Calculated properties

diamond-cubic Ge (Fd-3m), (001) surface, H-terminated 4.3 Å slab by PBEsol -> distance between the film's outermost nuclei other than H 2.749 Å, shortest distance between two atoms other than H 2.431 Å
BaCu2As2 (I4/mmm), (100) surface, thickness t = 10.5 Å by PBEsol -> density of states within about 0.2 eV of the Fermi level 0.519 states/eV per atom
Pd12InPb3 (Im-3m) by r2SCAN -> volume 17 Å³ per atom
monoclinic Ga2S3 (Cc) by PBEsol (remark: doubtful: it includes the strain energy of another functional's geometry) -> formation energy -0.7 eV per atom; vs measured: formation enthalpy = -516.3 kJ/mol (298 K)